First-principles data

Cs2Gd2Bi2S (space group I4/mmm, #139) by r2SCAN+rVV10 → sizes of spin moments (with spin-orbit coupling, Gd) 6.98 μB, net spin moment (with spin-orbit coupling) 13.98 μB per formula unit
Pa3NpN7 (space group Cmcm, #63) by r²SCAN → sizes of spin moments (with spin-orbit coupling, Np) 0.94 μB, net spin moment (with spin-orbit coupling) 0.92 μB per formula unit
LiAmW2O8 (space group P2/c, #13) by r²SCAN → sizes of spin moments (with spin-orbit coupling, Am) 5.16 μB, net spin moment (with spin-orbit coupling) 5.85 μB per formula unit
CuIrF6 (space group P-1, #2) by r²SCAN → sizes of spin moments (with spin-orbit coupling, Cu) 0.74 μB, net spin moment (with spin-orbit coupling) 1.76 μB per formula unit